{"compound": "LaGa3Al4O12", "space_group": "Cm", "method": "HSE06", "average distance from La to its 7 nearest neighbors [Å]": 2.466, "average distance from Ga to its 7 nearest neighbors [Å]": 2.285}